First-principles data

DFT (r2SCAN) run on LiSc2NbO6 (R3), neutral Nb vacancy, 40-atom cell finished: total spin magnetic moment of the cell = 5 μ_B, highest spin moment of any atom = 0.782 μ_B
AM05 run on CaSn2O5 (Cmcm), neutral Sn vacancy, 48-atom cell finished: total spin magnetic moment of the cell = 2 μ_B, highest spin moment of any atom = 0.729 μ_B
DFT (r2SCAN) run on auricupride (AuCu3), Fe substituting for Au, substitution level 1/8 (remark: doubtful) finished: total spin magnetic moment of the cell = 2.866 μ_B
MS-PBEl run on Al4PAs3 (Pm), neutral As interstitial, 32-atom cell finished: total spin magnetic moment of the cell = 1 μ_B, highest spin moment of any atom = 0.187 μ_B
optPBE-vdW run on zero-dimensional perovskite Cs4PbBr6, Cu substituting for Pb, substitution level 1/4 finished: total spin magnetic moment of the cell = 1.004 μ_B, highest spin moment of any atom = 0.432 μ_B
r²SCAN+D3(BJ)-ATM run on BaCaSbBr (R-3m), neutral Ca vacancy, periodic cell with 32 atoms finished: total spin magnetic moment of the cell = 2 μ_B, highest spin moment of any atom = 0.313 μ_B
DFT (r2SCAN) run on copper zinc tin sulfide (Cu2ZnSnS4) (I-42m), Nb substituting for Cu, substitution level 1/10 (remark: doubtful: the moment doesn't fit the electron count, so bands are partly filled on this k-mesh) finished: total spin magnetic moment of the cell = 0.955 μ_B, highest spin moment of any atom = 0.644 μ_B
PBEsol+SOC run on thortveitite (Sc2Si2O7) (C2/m), Er substituting for Sc, 1 in 8 (remark: doubtful) finished: total spin magnetic moment of the cell = 2.852 μ_B, highest spin moment of any atom = 2.738 μ_B, maximum absolute local orbital moment = 3.106 μ_B